DFT results

Within r2SCAN+rVV10, one Ni atom on a suspended 1H-MoS₂ monolayer having a single upper-face S vacancy, with 6% biaxial tensile strain (adatom binding site reached from the lower side) (remark: this method missed its lab check) is found to have a height above the mid-plane of the sheet of -1.53 Å. gaseous InMe2(NiPr2) (name: (diisopropylamido)dimethylindium) was studied in PBE0-D3(BJ)//ωB97X-D3(BJ) (remark: not checked against measurements), where its vertical IP equals 7.05 eV, its IP_ad equals 6.44 eV, its AEA equals 0.32 eV and its E(neutral) − E(anion) at the anion's equilibrium geometry equals 1.02 eV. gaseous Al(C2H5)Cl2 (N₂ bath gas at 100 Pa, reactant at 10 Pa) was studied in unimolecular rate theory on ωB97M-V//PBE0-D3(BJ) (remark: this method missed its lab check on main-group rates), where its base-10 logarithm of the total one-step unimolecular dissociation rate in s⁻¹ at 100 °C equals -9.7, its base-10 logarithm of the total one-step unimolecular dissociation rate in s⁻¹ at 200 °C equals -5.0, its base-10 logarithm of the total one-step unimolecular dissociation rate in s⁻¹ at 300 °C equals -1.9, its base-10 logarithm of the total one-step unimolecular dissociation rate in s⁻¹ at 400 °C equals 0.3 and its temperature giving a total first-order rate constant of 0.01 s⁻¹ for one-step unimolecular decomposition equals 295 °C. Within transition-state theory on ωB97M(2)//PBE0-D3(BJ), the gas-phase reaction Y(OEt)3 + NH3 → Y(NH2)(OEt)2 + EtOH (remark: not checked against measurements; the saddle lies below the separated products; the reactants first form a complex; the barrier from the reactants' complex may be much higher) is found to have a log10(k′/s⁻¹), with k′ the pseudo-first-order rate constant at 100 Pa co-reactant and 200 °C of -1.0, a log10(k′/s⁻¹), with k′ the pseudo-first-order rate constant at 100 Pa co-reactant and 300 °C of 0.6 and a log10(k′/s⁻¹), with k′ the pseudo-first-order rate constant at 100 Pa co-reactant and 400 °C of 1.7. a t-HfO₂ (101) slab in vacuum (P42/nmc, 6 cation layers) (indexed on a 3.6 × 3.6 × 5.2 Å cell, 1×2 cell, bare, doped with 2 Al for Hf and 1 O vacancy per 89 Å² cell, dopants in the outermost cation layer) was studied in r2SCAN+rVV10 (remark: not checked against measurements), where its solution energy relative to corundum and monoclinic HfO₂ equals 0.387 eV per Al and its change in vacuum-level discontinuity on dopant incorporation (surface near the dopants minus remote surface) equals -0.14 eV. Within RPBE//r2SCAN+rVV10, the etch step *Al + *OH + HBr(g) → *Al-Br + H2O(g) (HBr turning OH into H2O) on AlN(0001) with 3 OH + 1 H₂O per four top-layer Al atoms, one on each (supercell cross-section 1.00 nm²) (remark: not checked against measurements; other bonds change too; the polar slab has an unscreened field; the surface is metastable, as it has a lower form) is found to have an energy of the separated products relative to the separated reactants of -0.04 eV, an energy of reaction from infinitely separated reactants to surface-bound products prior to desorption of 0.49 eV and an E_des of the gaseous product of -0.53 eV. the reaction cyclo[CCCH(O)CHCH]* → CHCHCCCHO* on Mo(321) was studied in RPBE//rev-vdW-DF2 (remark: not checked against measurements), where its ΔE_rxn (species adsorbed separately) equals -0.34 eV. Within LDA, wurtzite-phase ZnO ((0001) film, 0% epitaxial strain) (remark: not checked against measurements) is found to have an electromechanical coupling coefficient k_t² of 7.5 %. An unsupported (111) film with a thickness of 1.74 nm, made of CoSi₂ (cobalt silicide) (Fm-3m) (17 atomic planes thick, silicon outermost on each side, initially 1.53 Å from the silicon plane beneath) was studied in PBEsol on rescaled r2SCAN geometries (remark: this method missed its lab check on elements' work functions), where its electron work function equals 5.62 eV. Within LAK on r2SCAN geometries, a Zn atom (bonded to 4 O; 3.95 Å from the defect) at interstitial H (charge +1; as a hydroxyl; nearest metals Zn at 2.5 Å, Zn at 2.6 Å, In at 2.8 Å, Zn at 2.9 Å and Zn at 3.0 Å) in amorphous 2:1:2 indium-gallium-zinc oxide (remark: such values missed their lab check; a learned potential made the glass) is found to have a zinc-67 quadrupolar coupling C_Q of 22.0 MHz. The reaction Si-H + H2O → Si-OH + H2 of one molecule with one Si-H bond in Si-rich a-SiN:H with 13 at.% H (Si₅₂N₅₆H₁₆ model) (attack at Si bearing 1 H and 3 N, leaving H attached to 1 Si, one 1.48 Å bond chosen as representative) was studied in r2SCAN on r2SCAN+rVV10 geometries (remark: not checked against measurements; the glass is a bond-switching model), where its insertion energy of the intact molecule from the gas phase to a site beside the bond in the empty glass equals -0.34 eV. Within r2SCAN+rVV10, InMe3 adsorbed on a free monolayer of MoS2, with one top S in 16 missing (non-dissociative adsorption, θ = 0.72 nm⁻²) is found to have a surface deformation energy of 0.00 eV, a molecular deformation energy on adsorption of 0.03 eV, an interaction energy between the distorted adsorbate and distorted surface of -0.69 eV and a nonlocal dispersion contribution to the adsorption energy of -0.39 eV. wurtzite GaN with Sc on 8.33% of the cation sites ((0001) film at +1% biaxial strain, one quasi-random Ga44Sc4N48 cell, lowest unconstrained path found for polarization reversal in 48 formula units) was studied in r2SCAN+rVV10, where its volume per cation at the transition state equals 23.79 Å³, its c/a at the transition state equals 1.619 and its calculated electronic band gap (at the transition state) equals 2.2 eV. An O atom (bonded to 1 In and 3 Zn; 3.83 Å from the defect) at interstitial H (charge +1; as a hydroxyl; nearest metals Zn at 2.3 Å, Ga at 2.5 Å, Zn at 2.5 Å, In at 2.6 Å and Zn at 2.9 Å) in amorphous 1:1:4 indium-gallium-zinc oxide was studied in HSE06 on r2SCAN geometries (remark: such values missed their lab check; a learned potential made the glass; includes a lasting rearrangement of the glass), where its oxygen-17 quadrupolar coupling C_Q equals 2.01 MHz. Diffusion of interstitial P in W (Im-3m) was studied in RPBE on rescaled r2SCAN geometries (remark: not checked against measurements; the barrier differs much at the rougher settings that chose the path), where its migration barrier for 3D diffusion without ZPE correction equals 0.33 eV and its 3D diffusion barrier with r2SCAN zero-point correction equals 0.30 eV. Within r2SCAN+rVV10, rutile TiO2 with 2 Pb for Ti and 2 O vacancies in 8 formula units (lowest arrangement found, stress-free, space group Cm, the ideal rutile cell's axes a ≤ b) (remark: not checked against measurements; the rutile cell is probably only metastable; the rutile cell is partly reconstructed) is found to have an a-axis length of 4.634 Å, a lattice parameter b of 4.634 Å, a unit-cell edge length c of 3.040 Å, a V/Z of 32.59 Å³ and a maximum deviation of the cell angles from 90° of 3.0 degrees.